DFT results

Sn on B's site beside O on N's site in free-standing monolayer h-BN; rev-vdW-DF2 (remark: depends on the cell's size; not checked against measurements); formation energy when neutral (from α-Sn, O2 gas, α-B and N2 gas): 2.01 eV
free-standing (011) slab of polar orthorhombic (Pca21) ZrO2 with 8 cation layers, polar c axis, 3 O adsorbed as peroxide per 38 Å² cell on each surface; r2SCAN+rVV10 (remark: not checked against measurements); mean Bader charge of peroxide O bound to 2 cations (at the polarization's positive face): -0.69 e
CuZn in Pm-3m, no. 221, (100) surface, Zn atom 1.34 Å below the topmost atom on the Cu-terminated side of a relaxed 17.5 Å thick (1×1) slab, other side Zn-terminated, cleaved between planes 1.46 Å apart; DFT-r2SCAN; out-of-plane displacement Δz from the bulk site (positive outward): 0.02 Å; lateral displacement relative to the bulk-terminated position: 0.00 Å; net Bader charge: 0.18 e; shortest Zn-Cu interatomic distance: 2.459 Å
aqueous cleavage of the Si-O bond of Si(OH)2-O in the ring Si(OH)2O(Si(OH)2O)3 (a cluster model of SiO2) by water (helped by H3PO4), 3 additional explicit water molecules, 1 M etchant, associative mechanism; PBE0-D3(BJ)/SMD//B3LYP-D4 (remark: this method missed its lab check); ΔG of the product complex vs. separated reactants (25 °C): 3.8 kJ/mol